We ran DFT-r2SCAN on M-YTaO4 (remark: doubtful: it includes the strain energy of another functional's geometry) and found that its energy relative to the P21 structure is -80.22 meV/atom.